Computed values

Compound; Symmetry; Case; Functional; Remark; Result
Sr3Pd7In2; C2/m; neutral Pd vacancy (6-fold site), 36-atom cell; HSE06; -; density of states within about 0.4 eV of the Fermi level 0.356 states/eV per atom
Cd2SeTe; P3m1; I substituting for Te, 1 in 9; r²SCAN; -; "lattice constant a 4.511 Å; lattice constant c 7.371 Å; mean distance from the doped site to its 4 nearest neighbours 3.071 Å; change in volume per atom 1.496 %"
LiBiF4; I41/a; (101) surface, 9.6 Å film; HSE03; -; electron affinity 1.54 eV
Gd2Zr2O7; Fd-3m; Cl substituting for O (next to 4 Gd), 1 in 28; GGA-PBEsol; -; "net spin moment of the cell 55 μB; largest spin moment on one atom 6.800 μB"
Ti₂Sr₂AsSbOF₂; I4mm; Cl_{O} center, on 1 of 4 sublattice sites; HSE06; -; substitution energy 4.14 eV
D019 InNi₃; -; Al_{In} center, on 1 of 6 sublattice sites; GGA-PBEsol; -; "density of states within about 0.4 eV of the Fermi level 1.149 states/eV per atom; spin polarisation near the Fermi level -18.46 %; largest spin moment on one atom 0.181 μB"
Pb₂Li₂S₃; C2/m; -; PET-MAD-S 1.6 (machine-learned potential); -; elastic Debye temperature 215.5 K
Bi₂AgO₃F; P2₁/m; -; r²SCAN; -; hole mass (harmonic mean over directions) 1.100 m_e
YBa₃Sb₃; C2/c; Sr_{Ba} center (4-fold site), on 1 of 12 sublattice sites; HSE06; -; substitution energy 0.15 eV
Ru₅Ti₄Si; P4/mmm; neutral Ti_{Ru} center (site 1 of 3), supercell of 40 atoms; BEEF-vdW; -; density of states within about 0.4 eV of the Fermi level 0.411 states/eV per atom
SnInNi₆; P6̄m2; neutral V_{Ni} center (site 2 of 2), supercell of 24 atoms; GGA-PBEsol; -; density of states within about 0.4 eV of the Fermi level 1.093 states/eV per atom
NiMgO₃; R3̄; (0001) facet, 4.5-Å-thick slab; rVV10; -; ionization energy 4.50 eV
SrIn6Ga2; P4/mmm; -; SG4; -; density of states within about 0.4 eV of the Fermi level 0.438 states/eV per atom
LaIrGe2; Cmcm; -; GGA-PBEsol; -; formation energy -0.84 eV/atom
ordered LiCl₀.₇₅Br₀.₂₅; Pm3̄m; Ag_{Li} center (next to 6 Cl), on 1 of 16 sublattice sites; r²SCAN; -; substitution energy 3.01 eV
Zn₂BeS₃; Imm2; (010) facet, 21.9-Å-thick slab; MGGAC; -; electron affinity 2.82 eV
Bi₂In₁₂AgCu; I4/mmm; -; GAM; doubtful: the cell and its end members may not have kept one structure; energy of mixing from AgIn6Bi and CuIn6Bi in the P4/mmm structure -0.452 meV/atom
Ag₅Mg₅Ba₂; Pmmm; -; WC; -; volume 24.2 Å³/atom
Al₁₆Rh₇Ti₆; Fm3̄m; neutral Al_{Rh} center (site 1 of 2), supercell of 29 atoms; TM; -; density of states within about 0.4 eV of the Fermi level 0.419 states/eV per atom
CaHg2; P6/mmm; -; r²SCAN; -; volume 25.3 Å³/atom
Bi₃Sr₄Ba₂O₂; I4/mmm; -; HSEsol; -; density of states within about 0.4 eV of the Fermi level 0.482 states/eV per atom
SrMg4Ga2; Cmmm; (100) surface, 11.3 Å film; MS0; -; work function 3.65 eV
GaRh₆Cr; P4/mmm; neutral Cr_{Ga} center, supercell of 32 atoms; r²SCAN; -; "density of states within about 0.4 eV of the Fermi level 0.918 states/eV per atom; spin polarisation near the Fermi level 24.08 %; net spin moment of the cell 6.657 μB; largest spin moment on one atom 2.700 μB"
ordered Cd₀.₅Zn₀.₅O; Cmc2₁; (110) facet, 9.1-Å-thick slab; HSE06; doubtful: the cells may differ in a second way, such as a distortion that only some of them made, so their differences needn't come from the stated change; surface energy 0.76 J/m2